crystal & symmetry & case & functional & remark & result \\
\hline
free-standing (001) slab of antipolar orthorhombic (Pbca) Hf0.5Zr0.5O2 with 6 cation layers & - & alternating Hf/Zr planes, 2 F substituting for each of 2 O per 53 Å² per side, indexed to a 10.0 × 5.2 × 5.1 Å cell & r2SCAN+rVV10 & not checked against measurements & mean bond length of F bound to 1 cation (at the surface) 1.92 Å; mean Bader charge of F bound to 1 cation (at the surface) -0.70 e; mean bond length of F bound to 2 cations (at the surface) 2.15 Å; mean Bader charge of F bound to 2 cations (at the surface) -0.75 e; mean bond length of O bound to 2 cations (at the surface) 1.98 Å; mean Bader charge of O bound to 2 cations (at the surface) -1.26 e \\
pristine (1-102) facet of α-phase Al2O3 & - & C atom (in C5H7O2; bonded to H and 2 C) of reacted acetylacetone (enol) (split into C5H7O2 (on Al) and H (on O)), adsorbed at a surface density of 0.82 × 10¹⁴ per cm² & r2SCAN ΔSCF on r2SCAN+rVV10 geometries & not checked against measurements; other products may be lower & core-level C 1s binding-energy shift (relative to C bonded to H and 2 C in gaseous Hacac) -0.56 eV; initial-state part of the C 1s shift (relative to C bonded to H and 2 C in gaseous Hacac) 0.42 eV; final-state (screening) part of the C 1s shift (relative to C bonded to H and 2 C in gaseous Hacac) -0.98 eV \\
single Ni adatom on a freestanding 1T-PtS2 monolayer & - & - & rev-vdW-DF2 & at one charge the adatom has sunk in, nearly as a split interstitial; the same atoms are lower as another defect; such values missed their lab check & transition level above valence band (0/-1) 1.91 eV; transition level below conduction band (0/-1) -0.15 eV; transition level relative to the vacuum level (0/-1) -4.65 eV \\
an intermediate of the gas-phase protolysis Ru(CH2CHCH2)2(cod) + HCl → Ru(CH2CHCH2)(cod)Cl + CH3CHCH2 & - & singlet, whose only reacting bonds are the old Ru-C and the new H-C; cod: 1,5-cyclooctadiene & PBE0-D3(BJ)//ωB97X-D3(BJ) & not checked against measurements & enthalpy at 298 K relative to the separated reactants 57.9 kJ/mol \\
low-cristobalite SiO2 (101) facet terminated by single silanols at 4.9/nm² & - & Sb atom (in ClSb; bonded to Cl, and to O of the surface) of the adsorbed product of the step O-SbCl2* + H → O-SbCl* + HCl (earlier: SbCl3 binds at O-H and loses Cl as HCl), adsorbed at a surface density of 0.61 × 10¹⁴ per cm² & HSE06 ΔSCF on r2SCAN+rVV10 geometries & its lab check passed, but had no case like this; its calibration, in a metal, may not carry over; the product may have lower forms; less sure, as electrons probably drifted into a level that the hole pulls down; about the mean of a spin-split line & core-level Sb 3d5/2 binding energy (from the vacuum level of the adsorbate-free surface, calibrated to one measured line) 536.40 eV \\
bixbyite In2O3 & Ia-3, no. 206 & Sn substitutional on In adjacent to a N substitutional on O (Sn_In–N_O), q = +1, S = 1/2, 6-fold coordinated In site with a mean O–In distance of 2.18 Å, approximate C1 symmetry & r2SCAN on HSE06 geometries & - & net spin on all the In atoms 0.00 electrons; net spin on all the N atoms 0.80 electrons; net spin on all the O atoms 0.21 electrons; net spin on all the Sn atoms -0.01 electrons \\
bare Ru(0001) surface & - & band of the skeletal bend at CH bonded to two C and Ru (mixed with the antisymmetric Ru-C stretch of CH bonded to two C and Ru; the 3rd highest in wavenumber of 4 such; 2 modes per cell) at the reacting site after the step RuCp2 → C10H9Ru* + H* (RuCp2 dissociates at a C-H bond of a ring), computational cell 1.0 nm² in area & DFT-PBEsol & such values missed their lab check in r2SCAN+rVV10; the product may have lower forms & harmonic wavenumber (intensity-weighted mean) 593 cm-1 \\
4H-SiC & P63mc & P on C's site next to vanadium (V, which isn't a vacancy) on Si's site, 4H polytype, charge +1, spin 1/2, on the quasi-cubic site of C and the quasi-cubic site of Si, about Cs symmetry, nucleus: V with 4 C at 1.89 to 2.40 Å, 1 P at 2.31 Å and 1 Si at 2.63 Å, part of the defect and with the most spin & r2SCAN on HSE06 geometries & transition-metal guests' couplings missed their lab check; the orbital term is left out, and may be large & isotropic ⁵¹V hyperfine coupling a -35.5 MHz; axial ⁵¹V hyperfine coupling b (A∥ = a + 2b) -76.6 MHz \\
reaction 3 Al(CH3CH(CH2)CH3)3(g) + 2 Ni(PF3)4(g) → Ni2Al3(s) + 9/2 CH3CH(CH3)CH3(g) + 9/2 CH3C(CH2)CH3(g) + 8 PF3(g) & - & - & ωB97M-V with measured sublimation enthalpies and rev-vdW-DF2's formation energy of the solid & this method missed its lab check & reaction enthalpy at 298 K -0.54 eV \\
atomic Cl adsorbed on Ni-terminated δ-Ni2Si(100) (axes b < a < c) precovered with 22.9 Ni per nm² & - & 1.05 nm² cell & rev-vdW-DF2 & - & shortest bond from adsorbate Cl to surface Ni 2.20 Å \\
non-crystalline In-Zn oxide of metal composition In:Zn = 1:2 & - & O atom (bonded to 2 In and 2 Zn; 3.84 Å from the defect) at interstitial H (charge +1; as a hydroxyl; nearest metals In at 2.5 Å, In at 2.5 Å, In at 2.6 Å, In at 2.7 Å and In at 3.5 Å) & DFT-r2SCAN & not checked against measurements; a learned potential made the glass; includes a lasting rearrangement of the glass; without the cell's charged background, about 0.2 eV higher per unit of positive charge; with the core hole its sign may differ & initial-state O 1s binding-energy shift (relative to its element's mean in the defect-free film) 0.50 eV; initial-state O 1s binding-energy shift (relative to the same atom without the defect) 0.18 eV \\
interstitial F in the subsurface of Al-terminated RuAl(100) & - & weakest-bound F at 9.8 atoms/nm² (7/cell), most stable subsurface site at depth ≤ 2.15 Å, others still adsorbed & r2SCAN+rVV10 on rescaled rev-vdW-DF2 geometries & the same calculation in rev-vdW-DF2 missed its lab check on pure metals & energy relative to F on the surface 2.50 eV \\
polar orthorhombic (Pca21) ZrO2 with Ge on 3.12% of the cation sites and Ce on 3.12% of the cation sites & - & at zero stress, single quasirandom Zr30GeCeO64 supercell without domain walls, tensor axes: 1 long axis, 3 along P (P = 0 in fluorite) & DFT (LDA) & not checked against measurements & piezoelectric constant d33 -3.7 pm/V; piezoelectric constant d31 -0.9 pm/V; piezoelectric constant d32 -3.0 pm/V; piezoelectric constant d15 -1.8 pm/V; piezoelectric constant d24 10.5 pm/V; piezoelectric constant d33,f of a clamped film (along c) -5.11 pm/V \\
bulk solid phase of TiO2 & I41/amd & etch reaction TiO2(s) + 4 CF3COOH(g) → Ti(CF3COO)4(g) + 2 H2O(g) & HSE06-D3(BJ)//r2SCAN+rVV10 & only r2SCAN+rVV10 has a lab check's verdict; the last uptake includes an O atom's return to its site & overall reaction energy per atom removed 1.36 eV \\
HfSiO4 & I41/amd, no. 141 & Ni substitutional on Hf (Ni_Hf), spin state with total moment 2 μB for defect charge 0 and 3 μB for defect charge -1 & HISS & such values missed their lab check & relaxation energy (charge 0, from the geometry of charge -1) 1.80 eV; relaxation energy (charge -1, from the geometry of charge 0) 5.40 eV \\
ZnTe & - & interstitial H adjacent to a Te monovacancy (H_i–V_Te), charge +1, C2v symmetry, atom: the defect's H, with 2 Zn as neighbours & DFT-r2SCAN & - & on-site force constant (stiffest axis, with all other atoms held) 4.37 eV/Å²; on-site force constant (middle axis, with all other atoms held) 1.95 eV/Å²; on-site force constant (softest axis, with all other atoms held) 1.38 eV/Å²; harmonic zero-point energy with H less that with D 44 meV \\
interstitial H in amorphous In-Ga-Sn oxide (In:Ga:Sn = 1:1:1) & - & mean over sites & DFT-r2SCAN & a learned potential made the glass; not checked against measurements; the RPA puts such levels lower in energy & transition level below conduction band (+1/-1, counting only the hydride at -1) -1.37 eV \\
non-crystalline Ga-Zn oxide of metal composition Ga:Zn = 1:1 & - & Ga atom (bonded to 4 O; 3.27 Å from the defect) at interstitial H (charge -1; as a hydroxyl; nearest metals Zn at 2.5 Å, Zn at 2.6 Å, Zn at 3.0 Å, Ga at 3.0 Å and Zn at 3.2 Å) & LAK on r2SCAN geometries & such values missed their lab check; a learned potential made the glass; metals trap two of the electrons & quadrupole coupling C_Q of ⁷¹Ga 26.6 MHz \\
SiO2/4H-SiC(11-20) interface with one nearby Si atom replaced by C & - & 0.6 Å into the amorphous SiO2 from interface 2, at a site bonded to 1 C + 3 O, Fermi level at the VBM of 4H-SiC, against graphite and Si & DFT-r2SCAN & one site in one model; involves a charge that breaks a bond of the interface's own; not checked against measurements & formation energy (charge -1) 7.41 eV \\
gaseous SnCl2Br & - & name: bromodichlorotin & binary-encounter-Bethe (BEB) theory on Hartree-Fock orbitals with an ωB97M-V threshold & this method missed its lab check & peak total electron-impact ionization cross section 13.4 Å² \\
zinc-blende ZnS & F-43m & Ti on Zn's site, with the pure elements as reservoirs & r2SCAN with HSE06 band edges & not checked against measurements & formation energy with Fermi level in mid gap -0.26 eV; most stable charge with Fermi level in mid gap 1 e \\
Ir(CH2CHCH2)3(ads) → Ir(CH2CHCH2)2(CH2CCH2)(ads) + H(ads) on Ir(111) at a NH precoverage of 3.7 nm⁻² & - & slab area 1.61 × 10⁻¹⁴ cm² per cell & optB88-vdW//rev-vdW-DF2 & the same calculation in rev-vdW-DF2 missed its lab check on clean surfaces' barriers; the layer rearranges into a lower form than its reference; counts from the reactant's rearranged layer; the top may be too high, as its layer is in a higher form than the reactant's; the search may have missed a lower arrangement of the layer; the barrier may be too low, as DFT didn't follow the whole path & activation barrier from the adsorbed reactant 0.35 eV \\
a-In–Ga–Zn–O with cation ratio In:Ga:Zn = 5:1:3 & - & In atom (neighbours O at 2.12, 2.18, 2.21, 2.25 and 2.26 Å; H at 1.95 Å; nearest metal In at 3.10 Å; 1.95 Å from the defect) at an O vacancy holding one H (charge +1; as H on metal; the missing O was bonded to 4 In; nearest metals In at 2.0 Å, In at 2.0 Å, In at 2.3 Å, In at 3.6 Å and In at 3.6 Å) & r2SCAN ΔSCF & not checked against measurements; a learned potential made the glass; without the cell's charged background, about 0.2 eV higher per unit of positive charge & core-level In 3d binding-energy shift (relative to its element's mean in the defect-free film) 0.24 eV \\
amorphous In-Ga oxide (In:Ga = 1:2) & - & Ga atom (bonded to 4 O; 3.36 Å from the defect) at interstitial H (charge -1; as H on metal; nearest metals Ga at 1.7 Å, In at 1.9 Å, In at 2.4 Å, Ga at 2.9 Å and Ga at 3.4 Å) & LAK on r2SCAN geometries & such values missed their lab check; a learned potential made the glass; usually not the lowest form at this charge & quadrupole coupling C_Q of ⁷¹Ga 22.5 MHz \\